DFT results

Hf3 N6 W1 (Pna2₁) | r²SCAN | volume: 12.5 Å³/atom
Ba1 S5 V2 (Pmmn) | r2SCAN+rVV10 | calculated band gap: 0.47 eV
CoPd4Zn3 (I4/mmm), double counting: fixed, bands: r2scan, kelvin: 600 | r2SCAN+DMFT at 600 K with a fixed double counting | magnetic ions' share of the states at the poorer edge of the gap by DMFT, taken as 0 if there is no gap or a wide band sets it: 0.00 %
As1 Cu1 In1 O5 (C2/c) | r2SCAN+rVV10 | largest atomic moment: 0.66 μB | magnetisation: 0.00 T | lead of parallel spins over the best other order: -13 meV per magnetic atom
ZnFe2S4 (Ama2) | r²SCAN | volume: 20.8 Å³/atom
C2 F5 N2 Sb1 (Cmcm) | diffusion Monte Carlo on cohesion (with LDA's fixed nodes, against r2SCAN+rVV10) | correction by diffusion Monte Carlo to the cohesive energy: -0.03 eV per atom
Li1 Mn1 P1(101) slab (Pnma) | r²SCAN | surface energy: 0.78 J/m2
Ag1 Ca1 Co1 F6 (P1̄) | r2SCAN+U | volume: 13.3 Å³/atom
B2 Ni2 Tc1 (Imm2) | r²SCAN | density: 8.57 g/cm³ | cohesive energy: 5.81 eV/atom | states at Fermi level: 0.703 per eV per atom
Co1 Cu1 O2 Rb1 (R3m) | r2SCAN+U | formation energy: -0.91 eV/atom
Fe2 Ni2 O5 (C2/m) | r2SCAN+U | volume: 10.2 Å³/atom
Pt4 Th1 Zr3 (Cm) | r²SCAN | formation energy: -1.19 eV/atom
Ge1 Pd3 Sc1 (P2₁/m) | r²SCAN | volume: 16.2 Å³/atom
Cs4 N6 Pt1(110) slab (I4̄2d) | r2SCAN+rVV10 | surface energy: 0.26 J/m2
Fr4 Hg1 Sb2 (R3̄m) | r2SCAN+rVV10 | volume: 55.4 Å³/atom
B1 N2 Ti1 (C2/c) | r²SCAN (remark: the magnetic order is undecided) | magnetic moment: 0.23 μB/atom
LuMoO3 (P21/c) | r²SCAN | calculated least direct gap: 1.45 eV
Ag1 As5 Si3 (P2₁/c) | r2SCAN+rVV10 | calculated band gap: 0.00 eV
Fe3Ni (Fm-3m), (110) surface | r²SCAN | surface energy: 2.34 J/m2
Co5 Na12 Sn31 (C2) | r²SCAN (remark: the magnetic order is undecided) | magnetic moment: 0.03 μB/atom
β-Cr2N (P-31m) | GGA-PBEsol | formation energy: -0.54 eV/atom [expt.: formation enthalpy -114 kJ/mol (298 K)]
Ag1 Sn1 Te2 (R3̄m) | r2SCAN+rVV10 | volume: 27.2 Å³/atom
Ba2 Mn4 O11 Sm2 (Ibam) | a study of an altermagnet's splitting in HSE06 (with r2SCAN's k-mesh correction) (remark: from a coarse k-mesh) | mean altermagnetic splitting in HSE06: 0.004 eV
CaMo3N5 (Pma2), no spin | r²SCAN | volume: 11.9 Å³/atom